Computed values

MgZn$_2$P$_2$ in No. 164 by r2SCAN with independent particles and HSE06's gap, where absorption reaches 1 per μm (remark: by direct transitions alone, 1.50 eV above the indirect gap) → photon energy at which the absorption coefficient reaches 1 μm⁻¹ 2.74 eV
karrooite (MgTi$_2$O$_5$) by r2SCAN with independent particles and HSE06's gap, where absorption reaches 1 per μm (remark: by direct transitions alone, 0.14 eV above the indirect gap) → photon energy at which the absorption coefficient reaches 1 μm⁻¹ 4.62 eV
SrBr$_2$O$_4$ in No. 70, gap: HSE06, wavelength: 589, thickness: 500 by r2SCAN with independent particles and HSE06's gap, where absorption reaches 1 per μm (remark: by direct transitions alone, 0.38 eV above the indirect gap) → photon energy at which the absorption coefficient reaches 1 μm⁻¹ 3.66 eV
Li$_4$CaSn$_4$Te$_7$ in No. 11 by r2SCAN+rVV10 with independent particles and HSE06's gap, where absorption reaches 1 per μm → photon energy at which the absorption coefficient reaches 1 μm⁻¹ 1.01 eV